DFT results

WFeB (Pnma, No. 62) was studied in r2SCAN, where its average Bader charge of W equals 0.85 e, its average Bader charge of Fe equals 0.17 e and its average Bader charge of B equals -1.02 e. Within r2SCAN, Hf2Ti (Pnma) is found to have an average Bader charge of Hf of 0.02 e and an average Bader charge of Ti of -0.03 e.